Within GGA-PBEsol, Nb2AlN3 (space group P-6m2, No. 187) is found to have a mass density of 7.121 g/cm³, an average nearest-neighbor distance of 2.135 Å, a cell length a of 2.925 Å, a lattice constant c of 16.04 Å and a ⟨dNN⟩ (Al site, 6-fold coordination) of 2.089 Å.

ZnRh2O4 (space group Fd-3m, No. 227) was studied in r2SCAN meta-GGA, where its mass density equals 7.166 g/cm³, its average nearest-neighbor distance equals 2.010 Å, its cell length a equals 8.533 Å and its ⟨dNN⟩ (Zn site, 4-fold coordination) equals 1.994 Å. In experiments on ZnRh2O4 (Fd-3m), a = 8.506 Å (spinel, single crystal, X-ray diffraction).

In2GaAlO6 (space group Cm) was studied in MACE-MPA-0 (machine-learned potential), where its Hill shear modulus equals 40.37 GPa and its Hill-averaged Young's modulus equals 110.8 GPa.

Within revTPSS, TaMo2GeSi5 (space group Cm) is found to have a DOS near EF (about ±0.2 eV) of 0.303 states/eV per atom.